Simulation summary

Compound & Symmetry & System & Theory & Result \\
\hline
ordered Ga0.125Al0.875N & Cm, monoclinic & Ni_Al center, ordered-alloy cell, site 2a, N coordination number 4, mean interatomic distance to these N atoms 1.90 Å & r2SCAN & dNN(Ni–N) at q = -1 2.00 Å; off-center distance of the Ni dopant, charge state -1 0.04 Å; dNN(Ni–N) at q = -2 2.00 Å; off-center distance of the Ni dopant, charge state -2 0.29 Å \\
wurtzite gallium nitride & P63mc, hexagonal & Ni_i center & r2SCAN & dNN(Ni–N) at q = +2 2.04 Å; dNN(Ni–N) at q = +1 1.91 Å; dNN(Ni–N) at q = 0 1.92 Å \\